amorphous In-Ga-Zn-O (In:Ga:Zn = 1:3:2), Zn atom (neighbours O at 1.91, 1.92 and 2.02 Å; H at 1.87 Å; nearest metal Ga at 2.96 Å; 1.87 Å from the defect) at interstitial H (charge -1; as H on metal; nearest metals Zn at 1.9 Å, In at 1.9 Å, Ga at 2.6 Å, In at 2.8 Å and Zn at 2.8 Å) | HSE06 on r2SCAN geometries (remark: such values missed their lab check; a learned potential made the glass; usually not the lowest form at this charge; includes a lasting rearrangement of the glass) | quadrupole coupling C_Q of ⁶⁷Zn: -34.2 MHz | field-gradient asymmetry η: 0.79
amorphous In-Ga-Zn oxide (In:Ga:Zn = 1:3:6), Zn atom (bonded to 3 O; 2.47 Å from the defect) at interstitial H (charge +1; as a hydroxyl; nearest metals Zn at 2.4 Å, Zn at 2.5 Å, Zn at 2.5 Å, Zn at 2.6 Å and Ga at 2.8 Å) | r2SCAN (remark: such values missed their lab check; a learned potential made the glass) | quadrupole coupling C_Q of ⁶⁷Zn: 51.3 MHz | field-gradient asymmetry η: 0.16
amorphous InGaZnO4 (cooled at 3 K/ps), Zn atom (bonded to 4 O; 2.40 Å from the defect) at an O vacancy holding two H (charge +2; as one H on metal and a hydroxyl; the missing O was bonded to 3 Ga; nearest metals Ga at 1.6 Å, Ga at 2.1 Å, Ga at 2.7 Å, Ga at 2.9 Å and In at 3.4 Å) | LAK on r2SCAN geometries (remark: such values missed their lab check; a learned potential made the glass; includes a lasting rearrangement of the glass; the sign means little, as η is near 1) | quadrupole coupling C_Q of ⁶⁷Zn: -22.6 MHz
amorphous In-Zn-O with In:Zn = 1:1, Zn atom (bonded to 4 O at 1.89 to 2.01 Å), quenched structure 4, no defects | LAK on r2SCAN geometries (remark: such values missed their lab check; a learned potential made the glass) | quadrupole coupling C_Q of ⁶⁷Zn: 26.3 MHz
amorphous In-Zn-O with In:Zn = 1:3, Zn atom (bonded to 4 O at 1.94 to 2.03 Å) (the higher in coupling of 2 such), quenched structure 1, no defects | r2SCAN (remark: such values missed their lab check; a learned potential made the glass) | quadrupole coupling C_Q of ⁶⁷Zn: 20.2 MHz | field-gradient asymmetry η: 0.69
amorphous In-Ga-Zn-O (In:Ga:Zn = 3:1:2), Zn atom (bonded to 4 O; 3.62 Å from the defect) at interstitial H (charge +1; as a hydroxyl; nearest metals Zn at 2.4 Å, In at 2.7 Å, In at 2.7 Å, In at 2.7 Å and Ga at 3.4 Å) | r2SCAN (remark: such values missed their lab check; a learned potential made the glass) | quadrupole coupling C_Q of ⁶⁷Zn: 19.8 MHz | field-gradient asymmetry η: 0.80
amorphous In-Ga-Zn-O (In:Ga:Zn = 2:1:1), Zn atom (bonded to 4 O at 1.91 to 2.01 Å), quenched structure 1, no defects | HSE06 on r2SCAN geometries (remark: such values missed their lab check; a learned potential made the glass; the sign means little, as η is near 1) | quadrupole coupling C_Q of ⁶⁷Zn: -8.7 MHz
amorphous In-Ga-Zn-O (In:Ga:Zn = 5:1:6), Zn atom (bonded to 5 O at 1.95 to 2.47 Å), quenched structure 1, no defects | LAK on r2SCAN geometries (remark: such values missed their lab check; a learned potential made the glass; the sign means little, as η is near 1) | quadrupole coupling C_Q of ⁶⁷Zn: -16.7 MHz
amorphous Ga-Zn-O with Ga:Zn = 1:5, Zn atom (bonded to 3 O; to 4 O without the defect; 2.42 Å from the defect) at an O vacancy (charge 0; the missing O was bonded to 1 Ga and 2 Zn; nearest metals Ga at 1.6 Å, Zn at 1.7 Å, Zn at 2.4 Å, Zn at 2.8 Å and Zn at 2.8 Å) | r2SCAN (remark: such values missed their lab check; a learned potential made the glass) | quadrupole coupling C_Q of ⁶⁷Zn: 45.8 MHz | field-gradient asymmetry η: 0.85
amorphous In-Ga-Zn-O (In:Ga:Zn = 2:1:2), Zn atom (bonded to 5 O; to 4 O without the defect; 2.62 Å from the defect) at interstitial H (charge -1; as a hydroxyl; nearest metals Ga at 2.4 Å, Zn at 2.4 Å, Zn at 2.6 Å, Zn at 2.7 Å and Zn at 2.9 Å) | LAK on r2SCAN geometries (remark: such values missed their lab check; a learned potential made the glass; metals trap two of the electrons, and in HSE06 such forms are almost never as stable as charge +1; includes a lasting rearrangement of the glass) | quadrupole coupling C_Q of ⁶⁷Zn: 22.4 MHz
amorphous In-Ga-Zn oxide (In:Ga:Zn = 5:1:3), Zn atom (bonded to 4 O; 3.23 Å from the defect) at an O vacancy holding one H (charge +1; as H on metal; the missing O was bonded to 1 Ga and 2 Zn; nearest metals Ga at 1.8 Å, Zn at 2.0 Å, Zn at 2.3 Å, Zn at 2.9 Å and Zn at 3.2 Å) | LAK on r2SCAN geometries (remark: such values missed their lab check; a learned potential made the glass) | quadrupole coupling C_Q of ⁶⁷Zn: 12.5 MHz
amorphous In-Ga-Zn-O (In:Ga:Zn = 3:1:1), Zn atom (bonded to 4 O; to 5 O without the defect; 2.08 Å from the defect) at an O vacancy (charge 0; the missing O was bonded to 2 In and 1 Zn; nearest metals In at 2.0 Å, Zn at 2.1 Å, In at 2.6 Å, In at 2.7 Å and Ga at 3.4 Å) | LAK on r2SCAN geometries (remark: such values missed their lab check; a learned potential made the glass; it may ionize in a larger cell) | quadrupole coupling C_Q of ⁶⁷Zn: -14.3 MHz
amorphous In-Zn oxide (In:Zn = 1:2), Zn atom (bonded to 4 O; 3.00 Å from the defect) at an O vacancy holding two H (charge 0; as two H on metals; the missing O was bonded to 4 In; nearest metals In at 2.3 Å, In at 2.6 Å, In at 2.6 Å, In at 2.8 Å and Zn at 3.0 Å) | HSE06 on r2SCAN geometries (remark: such values missed their lab check; a learned potential made the glass) | quadrupole coupling C_Q of ⁶⁷Zn: 17.5 MHz
amorphous In-Ga-Zn-O (In:Ga:Zn = 1:1:2), Zn atom (bonded to 5 O; to 4 O without the defect; 2.55 Å from the defect) at interstitial H (charge -1; as a hydroxyl; nearest metals Zn at 2.5 Å, Zn at 2.6 Å, Ga at 2.9 Å, In at 3.4 Å and Ga at 3.5 Å) | r2SCAN (remark: such values missed their lab check; a learned potential made the glass; metals trap two of the electrons, and in HSE06 such forms are almost never as stable as charge +1) | quadrupole coupling C_Q of ⁶⁷Zn: -8.8 MHz | field-gradient asymmetry η: 0.85
amorphous In-Ga-Zn-O (In:Ga:Zn = 1:2:1), Zn atom (bonded to 4 O; 2.92 Å from the defect) at interstitial H (charge +1; as a hydroxyl; nearest metals Ga at 2.4 Å, Ga at 2.4 Å, Zn at 2.4 Å, Ga at 2.7 Å and Zn at 2.9 Å) | HSE06 on r2SCAN geometries (remark: such values missed their lab check; a learned potential made the glass) | quadrupole coupling C_Q of ⁶⁷Zn: -22.0 MHz
amorphous In-Ga-Zn oxide (In:Ga:Zn = 2:1:3), Zn atom (bonded to 4 O at 1.91 to 2.03 Å), defect-free, quenched sample 1 | r2SCAN (remark: such values missed their lab check; a learned potential made the glass) | quadrupole coupling C_Q of ⁶⁷Zn: 23.6 MHz | field-gradient asymmetry η: 0.53
amorphous In-Zn-O with In:Zn = 1:5, Zn atom (bonded to 4 O at 1.92 to 2.07 Å), quenched structure 2, no defects | r2SCAN with semicore states (remark: such values missed their lab check; a learned potential made the glass) | quadrupole coupling C_Q of ⁶⁷Zn: 31.5 MHz
amorphous Ga-Zn-O with Ga:Zn = 1:2, Zn atom (bonded to 4 O; 3.14 Å from the defect) at interstitial H (charge -1; as a hydroxyl; nearest metals Ga at 2.3 Å, Ga at 2.5 Å, Ga at 2.6 Å, Zn at 3.1 Å and Zn at 3.1 Å) | HSE06 on r2SCAN geometries (remark: such values missed their lab check; a learned potential made the glass; metals trap two of the electrons, and in HSE06 such forms are almost never as stable as charge +1) | quadrupole coupling C_Q of ⁶⁷Zn: -16.3 MHz
amorphous In-Ga-Zn oxide (In:Ga:Zn = 1:1:4), Zn atom (bonded to 4 O at 1.98 to 2.05 Å), defect-free, quenched sample 3 | HSE06 on r2SCAN geometries (remark: such values missed their lab check; a learned potential made the glass) | quadrupole coupling C_Q of ⁶⁷Zn: 13.2 MHz
amorphous In-Ga-Zn-O (In:Ga:Zn = 4:2:3), Zn atom (bonded to 4 O; to 5 O without the defect; 3.86 Å from the defect) at interstitial H (charge +1; as a hydroxyl; nearest metals Zn at 2.3 Å, Zn at 2.4 Å, Zn at 2.4 Å, In at 2.5 Å and Ga at 3.0 Å) | HSE06 on r2SCAN geometries (remark: such values missed their lab check; a learned potential made the glass; the sign means little, as η is near 1) | quadrupole coupling C_Q of ⁶⁷Zn: -15.7 MHz